Relaxed structures from a DFT study of the aqueous cleavage of the Si-C bond of Si(OSiH3)2(OH)-CH3 (a cluster model of a low-k organosilicate) by HF with H3O⁺; 3 further explicit waters, its parts already together

They can include metastable forms and fragments. Learned potentials proposed many of the starting structures.

The reactants' complex (1 C, 1 F, 20 H, 7 O and 3 Si atoms, charge +1, singlet), relaxed in B3LYP-D4 in a continuum of water:
32
pbc="F F F"
O -0.923 -0.272 0.531
Si -0.74 -0.324 -1.105
O 0.727 0.353 -1.471
Si 1.238 1.749 -2.223
O -1.862 0.611 -1.831
Si -3.11 1.683 -1.749
C -0.824 -2.067 -1.664
F 1.129 -1.841 3.555
O 2.259 0.055 2.252
O 0.318 1.768 1.826
O -0.709 -2.365 2.158
O 2.793 -0.876 -0.038
H -0.564 0.508 1.022
H 2.71 1.789 -2.089
H 0.847 1.722 -3.651
H 0.628 2.923 -1.557
H -3.414 1.997 -0.332
H -2.721 2.92 -2.464
H -4.3 1.082 -2.396
H -0.748 -2.124 -2.761
H 0.001 -2.652 -1.227
H -1.776 -2.527 -1.357
H 1.845 -0.682 2.801
H 0.277 -2.09 2.946
H 2.488 -0.347 1.316
H 1.545 0.758 2.113
H 0.549 2.527 1.265
H -0.082 2.146 2.627
H -0.842 -1.592 1.538
H -1.534 -2.459 2.662
H 2.088 -0.529 -0.629
H 2.707 -1.842 -0.069

The products' complex (1 C, 1 F, 20 H, 7 O and 3 Si atoms, charge +1, singlet), relaxed in B3LYP-D4 in a continuum of water:
32
pbc="F F F"
O 0.347 1.483 -1.205
Si 0.258 0.459 -2.458
O 1.476 -0.581 -2.435
Si 2.717 -1.483 -1.837
O -1.17 -0.257 -2.564
Si -2.521 -1.128 -2.212
C -0.126 -1.489 0.757
F 0.439 1.324 -3.803
O -1.702 1.908 0.484
O 2.117 1.611 0.887
O 0.101 1.871 2.412
O -0.138 -0.11 4.032
H -0.457 1.665 -0.651
H 3.187 -0.9 -0.559
H 3.813 -1.472 -2.833
H 2.242 -2.868 -1.619
H -3.142 -0.586 -0.98
H -2.153 -2.548 -2.013
H -3.457 -0.999 -3.351
H -0.097 -2.103 -0.154
H -0.914 -0.73 0.67
H 0.842 -0.99 0.9
H -0.738 0.082 4.771
H -2.348 1.181 0.479
H -0.657 1.879 1.749
H -2.221 2.723 0.382
H -0.337 -2.139 1.619
H 2.577 0.763 0.995
H -0.02 1.071 3.04
H 0.966 1.736 1.853
H 1.624 1.53 0.036
H -0.505 -0.904 3.608

An intermediate (1 C, 1 F, 20 H, 7 O and 3 Si atoms, charge +1, singlet), relaxed in B3LYP-D4 in a continuum of water:
32
pbc="F F F"
O -0.127 1.088 -0.848
Si 0.316 0.968 1.099
O -0.206 -0.636 1.048
Si 0.187 -1.878 2.098
O 1.86 1.226 0.565
Si 3.355 1.327 1.249
C -0.928 2.319 1.364
F 0.806 0.818 2.734
O -0.802 -2.535 -2.419
O -2.794 0.887 -1.579
O -2.112 -1.426 -0.585
O 1.25 -0.73 -2.311
H -2.512 -0.594 -0.992
H 1.654 -1.971 2.262
H -0.474 -1.702 3.409
H -0.325 -3.107 1.449
H 4.314 1.605 0.153
H 3.415 2.431 2.239
H 3.728 0.054 1.91
H -1.075 2.533 2.432
H -0.592 3.242 0.864
H -1.899 2.046 0.924
H 0.367 0.449 -1.428
H -1.071 1.078 -1.132
H 0.016 -1.978 -2.445
H -1.6 -1.931 -1.351
H -3.041 0.941 -2.516
H -3.442 1.43 -1.099
H -0.508 -3.431 -2.191
H -1.399 -1.095 0.048
H 1.612 -0.413 -3.155
H 2.024 -1.015 -1.796

An intermediate (1 C, 1 F, 20 H, 7 O and 3 Si atoms, charge +1, singlet), relaxed in B3LYP-D4 in a continuum of water:
32
pbc="F F F"
O -0.966 0.522 1.576
Si -0.56 1.713 0.453
O -0.899 1.407 -1.138
Si -2.133 1.644 -2.203
O 0.993 0.471 0.078
Si 1.477 -0.017 -1.456
C 0.676 3.019 0.905
F -1.978 2.596 0.739
O 1.45 -2.96 1.236
O -0.968 -1.986 1.064
O 2.296 -0.462 2.091
O -2.053 -2.136 -1.255
H -1.763 0.723 2.092
H -2.327 3.091 -2.464
H -1.755 0.963 -3.463
H -3.395 1.064 -1.686
H 1.721 1.162 -2.312
H 0.488 -0.923 -2.072
H 2.745 -0.754 -1.238
H 1.342 2.655 1.703
H 1.309 3.253 0.035
H 0.191 3.945 1.246
H -0.921 -0.987 1.282
H 3.256 -0.336 2.04
H 1.864 -3.187 0.387
H 1.498 -3.769 1.771
H -0.035 -2.378 1.087
H -1.362 -2.082 0.122
H 1.541 0.157 0.879
H 2.145 -1.419 1.919
H -2.46 -2.997 -1.445
H -1.415 -1.993 -1.974
